Simulation summary

Migration of the argon interstitial in Cu2O (dicopper oxide) (Pn-3m) (path: the lowest for long-range travel, charge 0) was studied in r2SCAN (remark: a rival form or path lies close; an unconfirmed saddle; depends on the cell's size; not checked against measurements), where its migration barrier at a hydrostatic volume change of +1.5% equals 0.261 eV, its migration barrier at +2% biaxial strain in the (001) plane in the most favourable orientation equals 0.018 eV, its migration barrier at -1% strain under uniaxial stress along [110] in the most favourable orientation equals 0.066 eV and its migration barrier at +1% strain under uniaxial stress along [110] in the most favourable orientation equals 0.048 eV.